Compound; Space group; System; Theory; Remark; Result
am-SiO2 with a surface OH concentration of 4.1 per nm²; -; "W atom (in F4W; bonded to 4 F, and to 2 O of the surface) of the adsorbed product of the step O-H* + O-WF5* → (O)2WF4* + HF (earlier: WF6 binds at O-H and loses F as HF), θ = 0.69 nm⁻²"; r²SCAN+rVV10; "one small patch, and a learned potential made the glass; the surface is metastable, as it has a lower form; the product may have lower forms"; "min. W-F bond distance 1.84 Å; longest W–F bond 1.89 Å; shortest adsorbate–surface W–O distance 1.87 Å; longest W–O(surf) bond length 1.88 Å; height h above the top non-H atom of the adsorbate-free slab -0.1 Å"
an isolated pair of neutral Cu and Lu atoms; -; lowest electronic state found, relative to the separate atoms; scalar-relativistic r²SCAN; not checked against measurements; "energy relative to the separated atoms at R = 1.4 Å 19.12 eV; energy relative to the separated atoms at R = 1.5 Å 11.57 eV; energy relative to the separated atoms at R = 1.6 Å 6.788 eV; energy relative to the separated atoms at R = 1.8 Å 1.715 eV; energy relative to the separated atoms at R = 2 Å -0.713 eV; energy relative to the separated atoms at R = 2.2 Å -1.858 eV"
SiCl3N(CH3)2(ads) on the mixed Sc–Si termination of ScSi(010) (unit cell edges c < a < b); -; -; r²SCAN+rVV10//rev-vdW-DF2; "the same calculation in rev-vdW-DF2 missed its lab check; some starts fell apart, so it may be short-lived"; "ΔE_ads (negative for stable adsorption) -1.00 eV; formation energy w.r.t. CH4(g), NH3(g), SiH4(g), HCl(g) and H2(g) -2.00 eV"
bare W(110) versus amorphous Si3N4 with 4.3 NH2 and 4.3 NH per nm²; -; "initial uptake of tetrakis(dimethylamido)hafnium after the inhibitor iodoethane (100 Pa; a layer with a one-molecule gap in each cell wherever it stays), precursor at 10 Pa"; transition-state theory on rev-vdW-DF2//r²SCAN+rVV10 (no better than guessing on published processes); "this method missed its lab check on sticking probabilities; first steps on ideal surfaces, not a film's selectivity; one patch of a glass that a learned potential made; the slab has a lower form; this approach missed its lab check on selectivity; uptake on W(110) may be too high"; "log10(R_W(110)/R_Si3N4) for uptake at 150 °C -6.1; log10(R_W(110)/R_Si3N4) for uptake at 250 °C -4.9; log10(R_W(110)/R_Si3N4) for uptake at 350 °C -4.2"
amorphous In-Ga-Zn oxide (In:Ga:Zn = 2:2:1); -; O atom (neighbours Ga at 1.85 Å (which has 4 O), Ga at 1.85 Å (4 O), In at 2.15 Å (5 O)), defect-free, quenched sample 4; r²SCAN ΔSCF; "not checked against measurements; a learned potential made the glass"; O 1s core-level binding energy shift relative to the O average in the defect-free film 0.36 eV
amorphous phase of In-Ga-Zn-O with 1:1:4 cation stoichiometry; -; "O atom (bonded to 2 In and 2 Zn; 3.18 Å from the defect) at an O vacancy holding one H (charge -1; as H on metal; the missing O was bonded to 1 In, 1 Ga and 2 Zn; nearest metals Zn at 1.6 Å, In at 1.6 Å, Zn at 2.1 Å, Zn at 2.4 Å and Ga at 2.9 Å)"; r2SCAN; "such values missed their lab check; a learned potential made the glass; it may ionize in a larger cell; metals trap two of the electrons, and in HSE06 such forms are almost never as stable as charge +1"; "¹⁷O NMR quadrupolar coupling parameter C_Q 4.72 MHz; quadrupole asymmetry parameter η 0.04"
the gas-phase ion-pair formation e⁻ + HfCl4(py) → HfCl3(py)⁺ + Cl⁻ + e⁻; -; py: pyridine; ωB97M-V//ωB97X-D3(BJ); not checked against measurements; thermodynamic energy threshold E_thr at 0 K 6.79 eV
bare Ru(0001); -; "reaction [C4H7O]* + HfCp(NMe2)3 → NMe2* + [C4H7O]Hf(C5H5)(NMe2)2* (HfCp(NMe2)3 = (cyclopentadienyl)tris(dimethylamido)hafnium) at a full inhibitor layer of butanal (bound by butanal → C4H7O* + ½ H2; 3.8 per nm²), less one molecule per cell,, 1.57 nm² cell, gas at 10 Pa"; transition-state theory on r²SCAN+rVV10; "not checked against measurements; from a constrained structure, not a true saddle; the product can fall back, so it assumes a further step that takes 1 s; with estimated vibrations"; "log10 of the site-normalised net rate (s⁻¹) at 150 °C, parallel reactions not considered -4.3; log10 of the site-normalised net rate (s⁻¹) at 250 °C, parallel reactions not considered -5.6; log10 of the site-normalised net rate (s⁻¹) at 350 °C, parallel reactions not considered -7.9"
gaseous PbCl3⁺; -; singlet, cation of: lead trichloride; ωB97X-D3(BJ); -; "Hirshfeld charge on Pb 0.89 e; per-atom Cl Hirshfeld charge 0.04 e"
the gas-phase dissociative electron attachment e⁻ + Zn(NHMe) → Zn + NHMe⁻; -; -; B2GP-PLYP-D3(BJ)//ωB97X-D3(BJ); not checked against measurements; thermodynamic energy threshold E_thr at 0 K 0.32 eV
polar Pca2₁ HfO2 with cation-site Al and anion-site F fractions of 3.12% and 1.56% respectively; -; zero external stress, one Hf31AlO63F SQS supercell, one domain, index 1 for the long axis and 3 for the polar axis, pointing along P relative to fluorite; r²SCAN+rVV10; not checked against measurements; "elastic modulus C11 383 GPa; elastic modulus C22 410 GPa; elastic modulus C33 405 GPa; elastic modulus C23 134 GPa; elastic modulus C13 110 GPa; elastic modulus C12 146 GPa"
gaseous S(OH)2; -; name: dihydroxosulfur; CCSD(T)//ωB97X-D3(BJ); "not checked against measurements; spin-contaminated; the ion is at best metastable"; anion vertical electron detachment energy (VEDE) 2.37 eV
gaseous Sn(CF3); -; name: (trifluoromethyl)tin; CCSD(T)//ωB97X-D3(BJ); not checked against measurements; "vertical ionisation energy (VIE) 7.82 eV; first adiabatic ionization energy 7.73 eV; vertical first electron affinity 1.62 eV; EA_ad 1.72 eV; anion vertical electron detachment energy (VEDE) 1.79 eV"
wurtzite AlN; P63mc; B on Al's site next to Mg on Al's site, in its lowest form at each charge; DD-r²SCAN; "its two charges lie on unlike sites or axes; not checked against measurements"; "acceptor ionization energy (0/-1) 1.92 eV; dε(0/-1)/dP, referenced to the VBM -35 meV/GPa; pressure coefficient of the (0/-1) transition level relative to the conduction band, as depth below the CBM 79 meV/GPa"
titanium carbide (TiC); Fm-3m; vacancy-mediated migration of Ru, substituting for Ti, as a complex with a vacant Ti site; PBEsol on r²SCAN geometries; "not checked against measurements; an upper bound; a lower path may be missing; activation energies built on it missed their lab check"; "migration energy for three-dimensional diffusion 5.46 eV; energy of the highest solute–vacancy exchange transition state above the lowest-energy solute–vacancy pair 5.35 eV"
aqueous In–N oxidation reaction between H2O2 and the InCl2(H2O)–NH2 molecular cluster model of InN; -; 3 extra explicit H2O, [etchant] = 1 M, multistep oxidation pathway; ωB97M-V/SMD//B3LYP-D4; "this method missed its lab check; the change with temperature is unreliable; probably too high, as this functional overestimates saddles with a long O-O bond; the metal has fewer neighbors than in many solids, so may react far more easily than its film; the metal may hold too few waters; ωB97M-V's barriers on metals are below measured ones"; "effective activation Gibbs energy at 80 °C (maximum rise above the lowest preceding minimum, reactants included) 143.7 kJ/mol; common logarithm of the transition-state theory (TST) rate per bond per second in 1 molar etchant at 80 °C -8.4"
Ru80Si20 in amorphous form; -; liquid-quenched, without atomic vibrations; LDA + Kubo-Greenwood on PBEsol geometries; "the same calculation in r2SCAN missed its lab check on glasses; a learned potential made the glass"; residual resistivity 124 uOhm cm
TS1 for Si–O bond cleavage in Si(OH)3-OSi(OH)3 (SiO2 cluster model) by aqueous HF2⁻; -; "2 further explicit waters, etchant at 1 mol/L, associative path; at this point: Si-F forms"; ωB97M-V/SMD//B3LYP-D4; -; "Wiberg bond index of the Si–O bond to the leaving group 0.69; intrinsic atomic orbital partial charge on the central silicon atom 1.92 e; leaving-oxygen IAO charge -1.03 e; WBI of the forming Si–F bond 0.23"
gas-phase reaction Co(C2Me2)(CO)2(NO) → Co(CO)2(NO) + butyne; -; C2Me2: 2-butyne, butyne: 2-butyne; ωB97M(2)//PBE0-D3(BJ); "this method missed its lab check; the functionals disagree widely; far from the other functionals"; enthalpy of bond dissociation at 298 K 177.2 kJ/mol
the aqueous oxidation of the Si-Sn bond of Si(OH)3-SnH3 (a cluster model of SiGeSn) by H2O2; -; 3 further explicit waters, etchant at 1 mol/L, multistep oxidation; B3LYP-D4/C-PCM; this method missed its lab check; Gibbs energy change at 25 °C on going from the structure at the foot of the ωB97M-V barrier to the one at its top 53.0 kJ/mol
gas-phase dissociative ionization e⁻ + WO(NMe2) → W(NMe2) + O⁺ + 2 e⁻; -; -; ωB97M-V//ωB97X-D3(BJ); not checked against measurements; thermodynamic energy threshold E_thr at 0 K 20.92 eV
amorphous phase of In-Ga-Zn-O with 3:1:1 cation stoichiometry; -; "O atom (bonded to 3 In; 2.66 Å from the defect) at an O vacancy holding one H (charge -1; as H on metal; the missing O was bonded to 3 In; nearest metals In at 1.8 Å, In at 2.0 Å, In at 2.5 Å, Zn at 2.6 Å and In at 3.6 Å)"; HSE06 on r²SCAN geometries; "such values missed their lab check; a learned potential made the glass; metals trap two of the electrons, and in HSE06 such forms are almost never as stable as charge +1"; ¹⁷O NMR quadrupolar coupling parameter C_Q 5.44 MHz
CH3CH(CH3)NHCCH on Co/Si-terminated CoSi(100); -; -; detailed balance with unit sticking on RPBE//rev-vdW-DF2; the same calculation in rev-vdW-DF2 missed its lab check on binding energies; "log₁₀ of the desorption rate coefficient in s⁻¹ at 200 °C -0.3; log₁₀ of the desorption rate coefficient in s⁻¹ at 300 °C 3.1; log₁₀ of the desorption rate coefficient in s⁻¹ at 400 °C 5.4"
clean W(110); -; "N atom (bonded to 2 C and Si, and to W of the surface; one of 2 alike) of intact adsorbed SiMe2(NMe2)2, θ = 0.88 nm⁻²"; PBEsol ΔSCF on r²SCAN+rVV10 geometries; "its lab check passed, but had no case like this; at best metastable, as a reacted form is lower"; Fermi-referenced N 1s XPS binding energy calibrated to a single measured peak 399.97 eV
β-Si3N4(0001) functionalized with NH2 at 6.0/nm² and NH at 6.0/nm²; -; "band of the antisymmetric N-H stretch of hydrogen-bonded NH2 bonded to Si (one mode per cell) at the reacting site before the step N-MoCl4* + NH3 → N-MoCl3(NH2)* + HCl (earlier: MoCl5 binds at N-H and loses Cl as HCl; one surface proton had also moved), supercell cross-section 1.5 nm²"; r²SCAN+rVV10; not checked against measurements; out-of-plane IR intensity per cell 15 km/mol
O vacancy capturing one H in amorphous In-Si-O (In:Si = 5:1); -; in charge state +1, with hydrogen bound to three indium atoms (1.93, 2.00, 2.18 Å) and 2.55 Å from the nearest oxygen; r2SCAN; "a learned potential made the glass; this method's wavenumbers just missed their lab check"; "highest harmonic vibrational frequency of H 1380 1/cm; H Bader charge -0.48 e"
gaseous SiF3(NiPr2); -; -; PBE0-D3(BJ); -; "Si-F internuclear separation (center-ligand) 1.579 Å; Si-N internuclear separation (center-ligand) 1.673 Å; q_IAO of the central Si 1.96 e; atoms-in-molecules (AIM) charge of the central Si atom 3.29 e"
gas-phase reaction AsH2(NMe2) → AsH3 + MeN=CH2; -; -; transition-state theory on ωB97M-V//PBE0-D3(BJ); not checked against measurements; "log10 of the high-pressure-limit unimolecular rate constant k∞ in s⁻¹ at 200 °C -24.3; log10 of the high-pressure-limit unimolecular rate constant k∞ in s⁻¹ at 300 °C -17.7; log10 of the high-pressure-limit unimolecular rate constant k∞ in s⁻¹ at 400 °C -13.1"
the reaction 8 NiSi2(s) + Ni(PF3)4(g) → 9 NiSi(s) + 4 SiP(s) + 3 SiF4(g); -; -; rev-vdW-DF2; this method missed its lab check, putting depositions too far uphill; "electronic energy change of the reaction, ΔE -10.32 eV; reaction free energy ΔG(T = 200 °C, pi = 1 bar for each gas) -11.52 eV; reaction free energy ΔG(T = 300 °C, pi = 1 bar for each gas) -11.74 eV; reaction free energy ΔG(T = 400 °C, pi = 1 bar for each gas) -11.96 eV"
fluorinated (111) surface of cubic bixbyite In2O3, 3.4 F atoms/nm²; -; ligand transfer F* + Sn(acac)2 → acac* + SnF(acac), which hands acac to a top In atom (originally bonded to 3 O and 3 F), 1.78 nm^2 surface supercell; rev-vdW-DF2//r²SCAN+rVV10; "r2SCAN+rVV10 missed its lab check on barriers; a higher saddle may lie on the way; a lower path may exist; the barrier may be largely the molecule's release from another site; the product has a lower form"; overall energy barrier, desorption included (largest energy rise from any state to any later state) 1.41 eV
SiO2/4H-SiC structure with polar interfaces; -; "C atom (bonded to 1 C at 1.66 Å and 3 Si at 1.92 to 1.93 Å; bonded to the added C; 5.8 Å into the 4H-SiC from the interface at the C face (000-1) of 4H-SiC) at C on Si's site (charge 0; 6.4 Å into the 4H-SiC from the interface at the C face (000-1) of 4H-SiC) in a stack"; HSE06 ΔSCF; "atoms' shifts narrowly missed their lab check; one small model of the interface"; C 1s BE shift vs. the same atom without the defect 0.69 eV
β-ZrF4(-111) surface; -; reaction Zr(PMe3)* + PMe3(g) → Zr(PMe3)2* at a top Zr atom (originally bonded to 6 F), 1.80 nm^2 surface supercell; rev-vdW-DF2//r²SCAN+rVV10; "not checked against measurements; a state may be metastable"; ΔE_rxn for the ligand-uptake step -0.46 eV